We ran rev-vdW-DF2//r2SCAN+rVV10 on the etch step (*N)2(*NH)SiH + HF(g) + NH3(g) → (*N)(*NH)SiHF + *NH + NH3(g) (HF breaking the Si-N back bond (to *N), with NH3 as the proton's relay) on β-Si3N4(0001) with 6.0 NH and 6.0 Si-H per nm² (cell area 1.50 nm²) (remark: not checked against measurements; a better way to the gas may need less) and found that its desorption energy of the gaseous product is 0.31 eV.
When the etch step (*O)3SiF + HF(g) + HF(g) → (*O)2SiF2 + *OH + HF(g) (HF breaking the Si-O back bond, with a second HF as the proton's relay; once the site has reacted with 1 HF) on bare siloxane-reconstructed α-quartz SiO2(0001) (cell area 1.44 nm²) is calculated with HSE06-D3(BJ)//r2SCAN+rVV10 with a ωB97M-V cluster correction (remark: not checked against measurements; a better way to the gas may need less), the desorption energy of the gaseous product is 0.30 eV.